First-principles data

crystal; symmetry; case; functional; remark; isotropic hyperfine parameter a(⁶⁹Ga) [MHz]; b(⁶⁹Ga) (axial hf term, A∥ = a + 2b) [MHz]
monoclinic Ga₂O₃; -; carbon-lithium pair (C_O–Liᵢ), charge 0, spin 1/2, on the O site with 4 Ga at a mean 2.01 Å, about C1 symmetry, nucleus: Ga with 3 O at 1.82 to 1.94 Å, 1 C at 1.92 Å and 1 Li at 2.33 Å, 1.92 Å from the atom with the most spin; r2SCAN on HSE06 geometries; "this charge is never the stable one; the isotropic part lacks core polarization; in a test radical the isotropic part was over 25% off the all-electron value"; -142; 4.50
wurtzite GaN; P6₃mc; chromium dopant on a gallium site, charge -1, spin 2, about C3v symmetry, nucleus: Ga with 4 N at 1.92 to 1.97 Å, 3.17 Å from the atom with the most spin, mean of 3 alike; PBEsol on HSE06 geometries; the isotropic part lacks core polarization; 29.4; 0.86
ZB GaAs; -; gallium-nitrogen pair (Ga_As–N_As), charge 0, spin 1, about Cs symmetry, nucleus: Ga with 4 Ga at 2.44 to 2.59 Å, part of the defect and with the most spin; PBEsol on HSE06 geometries; "the ground state is unsure; the isotropic part lacks core polarization"; -18.6; -33.0